{"formula": "KLa5V2O13", "sg": "C2/m", "xc": "DFT-r2SCAN", "elastic constant C11 [GPa]": 165, "elastic constant C12 [GPa]": 69.7, "elastic constant C13 [GPa]": 60.7, "elastic constant C22 [GPa]": 185, "elastic constant C23 [GPa]": 67.8, "elastic constant C33 [GPa]": 152}
{"formula": "NbW", "sg": "No. 227", "xc": "DFT-r2SCAN", "real part of the dielectric function at 633 nm": -2.6, "optical dielectric constant (imaginary part, 633 nm)": 23}
{"formula": "Ca7SCl12", "sg": "R-3", "xc": "r²SCAN+rVV10", "splitting of the top two valence bands [eV]": 0.00}
{"formula": "ScVP", "sg": "No. 62", "xc": "DFT-r2SCAN", "incompressibility [GPa]": 137}